Computed values

## initially bare GaN(10-10), after replacing 2.0 N per nm² by 3 Cl each, reaction N(surface) + 3 HCl(g) → 3 Cl(surface) + NH3(g), 0.99 nm² cell
RPBE//r2SCAN+rVV10 results
remark: not checked against measurements
average reaction energy from zero to this coverage: -3.16 eV
mean reaction energy between 1.0 nm⁻² and this coverage: -2.84 eV

## Si(110), with one H on each top Si atom, after replacing 7.2 H per nm² by Cl, reaction H(surface) + HCl(g) → Cl(surface) + H2(g), 1.25 nm² cell
r2SCAN+rVV10 results
remark: this method missed its lab check on metals
average reaction energy from zero to this coverage: -0.72 eV
mean reaction energy between 4.8 nm⁻² and this coverage: -0.54 eV

## O-substituted β-Si3N4(10-10) (initially bare, 2 N → 3 O per site, 3.0 sites/nm²), reaction 2 N(surface) + 3/2 O2(g) → 3 O(surface) + N2(g), 1.32 nm² cell
RPBE//r2SCAN+rVV10 results
remark: not checked against measurements; a rebuilt layer, which a real surface needn't reach; this coverage is unstable against its neighbours, or a lower structure was missed
average reaction energy from zero to this coverage: -11.22 eV

## RuAl (110) surface, bare before adsorption, with 8.0 × 10¹⁴ F atoms/cm² adsorbed, reaction F(g) → F(surface), 1.00 nm² cell
r2SCAN+rVV10 results
remark: this method missed its lab check; a rebuilt layer, which a real surface needn't reach; r2SCAN+rVV10's magnetism here may be an artefact
average reaction energy from zero to this coverage: -5.12 eV

## Ru(0001), with a quarter layer of O in hcp hollows (2×2), after adsorbing 4.0 Cl per nm², reaction 1/2 Cl2(g) → Cl(surface), 1.01 nm² cell
RPBE//r2SCAN+rVV10 results
remark: r2SCAN+rVV10 missed its lab check; a rebuilt layer, which a real surface needn't reach
average reaction energy from zero to this coverage: -1.56 eV

## initially unpassivated aluminum (100) surface with oxygen adsorbed to an areal density of 25.1 atoms/nm², reaction 1/2 O2(g) → O(surface), 1.27 nm² cell
rev-vdW-DF2//r2SCAN+rVV10 results
remark: r2SCAN+rVV10 missed its lab check; a rebuilt layer, which a real surface needn't reach
average reaction energy from zero to this coverage: -5.02 eV
mean reaction energy between 18.9 nm⁻² and this coverage: -5.17 eV

## Mo(110)-(2×1)-O (0.5 ML, threefold hollow sites) after adsorption of 14.3 F atoms/nm², reaction HF(g) → F(surface) + 1/2 H2(g), 1.12 nm² cell
r2SCAN+rVV10 results
remark: this method missed its lab check; a rebuilt layer, which a real surface needn't reach
average reaction energy from zero to this coverage: -0.77 eV

## hydroxylated anatase TiO2(001) at 4.7 terminal OH per 100 Å² after adsorbing 4.7 HF per 100 Å², reaction HF(g) → HF(surface, split or whole), 1.28 nm² cell
rev-vdW-DF2//r2SCAN+rVV10 results
remark: not checked against measurements; a rebuilt layer, which a real surface needn't reach
average reaction energy from zero to this coverage: -1.12 eV
mean reaction energy between 3.1 nm⁻² and this coverage: -1.10 eV

## initially bare TiN(111), ending in Ti, after replacing 6.5 N per nm² by 3 Cl each, reaction N(surface) + 3 HCl(g) → 3 Cl(surface) + NH3(g), 0.93 nm² cell
r2SCAN+rVV10 results
remark: not checked against measurements; a rebuilt layer, which a real surface needn't reach; r2SCAN+rVV10's magnetism here may be an artefact; the slab may be too thin
average reaction energy from zero to this coverage: -2.86 eV
mean reaction energy between 3.2 nm⁻² and this coverage: 0.13 eV

## initially bare wurtzite ZnO(10-10) with 1.5 O per 100 Å² replaced by S, reaction O(surface) + 1/2 S2(g) → S(surface) + 1/2 O2(g), 1.34 nm² cell
rev-vdW-DF2//r2SCAN+rVV10 results
remark: not checked against measurements
average reaction energy from zero to this coverage: 0.51 eV

## initially bare bixbyite In2O3(111), after replacing 0.6 O per nm² by S, reaction O(surface) + H2S(g) → S(surface) + H2O(g), 1.78 nm² cell
RPBE//r2SCAN+rVV10 results
remark: not checked against measurements
average reaction energy from zero to this coverage: -1.12 eV

## initially unpassivated copper (111) surface with oxygen adsorbed to an areal density of 9.1 atoms/nm², reaction O(g) → O(surface), 0.66 nm² cell
rev-vdW-DF2//r2SCAN+rVV10 results
remark: r2SCAN+rVV10 missed its lab check; a rebuilt layer, which a real surface needn't reach
average reaction energy from zero to this coverage: -4.66 eV

## Br-substituted AlN(0001) (6.0 NH2 replaced per nm², top Al initially 75% NH2-capped and 25% NH3-capped), reaction NH2(surface) + HBr(g) → Br(surface) + NH3(g), 1.00 nm² cell
RPBE//r2SCAN+rVV10 results
remark: not checked against measurements; a rebuilt layer, which a real surface needn't reach; the polar slab has an unscreened field
average reaction energy from zero to this coverage: -0.63 eV
mean reaction energy between 3.0 nm⁻² and this coverage: -0.30 eV

## rearranged form of hydroxylated hexagonal La2O3(0001), with OH, after replacing 0.8 OH per nm² by F, reaction OH(surface) + HF(g) → F(surface) + H2O(g), 1.20 nm² cell
r2SCAN+rVV10 results
remark: not checked against measurements
average reaction energy from zero to this coverage: -0.93 eV

## hydroxylated monoclinic HfO2(001), with 7.6 bridging OH per nm², after replacing 0.9 OH per nm² by F, reaction OH(surface) + 1/2 F2(g) → F(surface) + 1/2 O2(g) + 1/2 H2(g), 1.05 nm² cell
RPBE//r2SCAN+rVV10 results
remark: not checked against measurements
average reaction energy from zero to this coverage: -0.91 eV

## 4H-SiC(0001), with one H on each top Si atom, after adsorbing 4.1 H per nm², reaction 1/2 H2(g) → H(surface), 0.98 nm² cell
r2SCAN+rVV10 results
remark: this method missed its lab check on metals; a rebuilt layer, which a real surface needn't reach; on the hexagonally stacked one of this polytype's two terraces
average reaction energy from zero to this coverage: 0.47 eV
mean reaction energy between 2.0 nm⁻² and this coverage: 0.23 eV

## initially unpassivated tungsten (110) surface with oxygen adsorbed to an areal density of 10.6 atoms/nm², reaction 1/2 O2(g) → O(surface), 0.85 nm² cell
RPBE//r2SCAN+rVV10 results
remark: r2SCAN+rVV10 missed its lab check
average reaction energy from zero to this coverage: -3.69 eV
mean reaction energy between 7.1 nm⁻² and this coverage: -3.42 eV

## NiAl (110) surface, bare before adsorption, with 17.3 × 10¹⁴ Br atoms/cm² adsorbed, reaction 1/2 Br2(g) → Br(surface), 0.92 nm² cell
RPBE//r2SCAN+rVV10 results
remark: r2SCAN+rVV10 missed its lab check; a rebuilt layer, which a real surface needn't reach
average reaction energy from zero to this coverage: -0.82 eV
mean reaction energy between 13.0 nm⁻² and this coverage: -0.01 eV

## initially bare Ir(111), after adsorbing 1.3 S per nm², reaction H2S(g) → S(surface) + H2(g), 0.76 nm² cell
r2SCAN+rVV10 results
remark: this method missed its lab check
average reaction energy from zero to this coverage: -2.52 eV

## Cl-covered Ge(100) at 6.3 Cl atoms/nm², starting from the clean p(2×2) buckled-dimer surface, reaction 1/2 Cl2(g) → Cl(surface), 1.28 nm² cell
RPBE//r2SCAN+rVV10 results
remark: r2SCAN+rVV10 missed its lab check on metals
average reaction energy from zero to this coverage: -1.74 eV
mean reaction energy between 4.7 nm⁻² and this coverage: -1.64 eV

## originally adsorbate-free diamond(100) with rows of non-buckled dimers in 2×1 order, with 1.0 O nm⁻² added by adsorption, reaction 1/2 O2(g) → O(surface), 1.01 nm² cell
RPBE//r2SCAN+rVV10 results
remark: r2SCAN+rVV10 missed its lab check on metals; r2SCAN+rVV10's magnetism here may be an artefact
average reaction energy from zero to this coverage: -1.90 eV

## initially unpassivated rhodium (100) surface with oxygen adsorbed to an areal density of 13.9 atoms/nm², reaction H2O(g) → O(surface) + H2(g), 1.15 nm² cell
r2SCAN+rVV10 results
remark: this method missed its lab check; a rebuilt layer, which a real surface needn't reach; its electronic state is in doubt
average reaction energy from zero to this coverage: 0.69 eV

## Si0.5Ge0.5(100)-(2×1), with one H on each dimer atom, after replacing 4.9 H per nm² by Cl, reaction H(surface) + 1/2 Cl2(g) → Cl(surface) + 1/2 H2(g), 1.23 nm² cell
HSE06//r2SCAN+rVV10 results
remark: r2SCAN+rVV10 missed its lab check on metals; one random arrangement of the alloy
average reaction energy from zero to this coverage: -1.54 eV

## hydroxylated rutile SnO2(110), with 4.7 terminal OH and 4.7 bridging OH per nm², after replacing 0.8 OH per nm² by Cl, reaction OH(surface) + HCl(g) → Cl(surface) + H2O(g), 1.29 nm² cell
rev-vdW-DF2//r2SCAN+rVV10 results
remark: not checked against measurements; sensitive to the slab's thickness
average reaction energy from zero to this coverage: -0.35 eV